First-principles data

r2SCAN+rVV10 predicts that RhSbAs (P2_1/c) has a formation energy of -0.57 eV per atom. the RPA on formation and cohesion (on r2SCAN's orbitals) predicts that SrCl2F8 (I422) has a cohesive energy by the RPA of 2.33 eV per atom and a formation energy by the RPA of -1.45 eV per atom. DFT (r2SCAN) gives the (110) surface of wolframite-type MgMoO4 (P2/c) a surface energy of 0.71 J/m². r2SCAN+U gives SrLaMnTaO6 (Pc) a formation energy of -3.27 eV per atom. HSEsol predicts that Cs3NaPb4 (Cmcm) has a theoretical least direct gap of 1.12 eV, a theoretical band gap with spin-orbit coupling of 0.76 eV and a density of 5.96 g/cm³. DFT (r2SCAN) predicts that Sr5Ti5O13 (P-1) has a density of 4.89 g/cm³, an energy above competing phases of 57 meV/atom, a cohesive energy of 6.24 eV/atom and a states at Fermi level of 0.20 per eV per atom. DFT (r2SCAN) predicts that tetragonal tungsten disilicide (I4/mmm) has a centre of the filled W d states of -3.43 eV. HSE06, with r2SCAN's spin-orbit correction gives ZrPtSn (F-43m) a theoretical band gap in the cell of 1.18 eV. DFT (r2SCAN) predicts that the (001) Li2Nd3In4 surface (C2/m) has a surface energy of 0.86 J/m². hybrid DFT (HSE06) predicts that Ba2HOI (Cmme) has a theoretical least direct gap of 4.63 eV. r2SCAN+DMFT at 600 K with a fixed double counting gives MnFe2Al3 (P4/mmm) (double counting: fixed, bands: r2scan, kelvin: 600) a magnetic ions' share of the states at the poorer edge of the gap by DMFT, taken as 0 if there is no gap or a wide band sets it of 0.00 %. r2SCAN+rVV10 gives CON6 (carbonyl diazide) (Pnma) a shear modulus of 6 GPa and a Young's modulus of 17 GPa. DFT (r2SCAN) predicts that the (0001) surface of ScCrTeO6 (P-31c) (remark: may be polar) has a surface energy of 1.94 J/m². r2SCAN+U predicts that NiAlTeO6 (P1) has a volume of 10.6 Å³ per atom. DFT (r2SCAN) predicts that MgZrO3 (magnesium zirconate) (R-3) has a magnetic moment of 0.00 μB per atom. diffusion Monte Carlo on cohesion (with LDA's fixed nodes) predicts that calcite-type aluminum orthoborate has a cohesive energy by diffusion Monte Carlo of 6.63 eV per atom. DFT (r2SCAN) gives Na3Au2Sn (Fmm2) a volume of 23.3 Å³ per atom. hybrid DFT (HSE06) predicts that RbNaS (P4/nmm) has a theoretical band gap of 3.47 eV. r2SCAN+rVV10 predicts that SiH (P-3m1) has a bulk modulus of 25 GPa. hybrid DFT (HSE06) predicts that BaZr(BO3)2 (R-3c) has a theoretical least direct gap of 6.03 eV. PBEsol+DMFT at 600 K with a fixed double counting, paramagnetic gives Ca3Ni7C2 (R-3m) a paramagnet's gap by DMFT of 0.0 eV, a mass enhancement by DMFT of 1.26, an electronic heat capacity coefficient γ by DMFT, per formula unit of 9.3 mJ/(mol K²), a largest instantaneous local moment along one axis by DMFT of 1.00 μB and a paramagnet's largest lasting local moment along one axis by DMFT of 0.05 μB. the relaxation of a second structure type (r2SCAN) gives PaO2 (protactinium dioxide) (Fm-3m) a theoretical change of the functional's gap to the rutile form of 0.86 eV and a change of volume to the rutile form of 22.4 %. DFT (r2SCAN) gives FeCo (Fd-3m) a density of 8.40 g/cm³, an energy above competing phases of 120 meV/atom, a cohesive energy of 4.79 eV/atom and a states at Fermi level of 0.64 per eV per atom. Experiment gives FeCo (phase not stated) a density of 8031 kg/m³. DFT (r2SCAN) gives CuPt-ordered Ga2AsP (R3m) a density of 4.74 g/cm³, an energy above competing phases of 10 meV/atom and a cohesive energy of 3.46 eV/atom. r2SCAN+rVV10 predicts that Rb2MoS4 (Pnma) has a magnetic moment of 0.00 μB per atom. PBEsol+DMFT at 600 K with a fixed double counting gives NiSb3 (Im-3) a magnetic ions' share of the states at the poorer edge of the gap by DMFT, taken as 0 if there is no gap or a wide band sets it of 0.00 %. DFT (r2SCAN) predicts that Sr3MnTiO7 (I4mm) has a volume of 12.5 Å³ per atom. DFT (r2SCAN) gives LiCdBO3 (lithium cadmium borate) (P-1) a theoretical band gap of 3.10 eV. DFT (r2SCAN) predicts that Li3Ga(BO3)2 (P-1) has a bulk modulus of 73 GPa. the RPA on the bulk modulus (on r2SCAN's orbitals) predicts that Al3BC (P6_3/mmc) has a bulk modulus by the RPA of 145 GPa. r2SCAN+rVV10 predicts that Si2(CN2)N2 (Pc) (no spin) has a formation energy of -0.81 eV per atom. DFT (r2SCAN) gives half-Heusler NbCoSb (F-43m) a density of 8.64 g/cm³, an energy above competing phases of 159 meV/atom, a cohesive energy of 4.76 eV/atom and a states at Fermi level of 1.14 per eV per atom. Experimentally, it has a density of 8.844 g/cm³ (half-Heusler, polycrystal, from lattice constant, hot pressed at 900 C, X-ray density).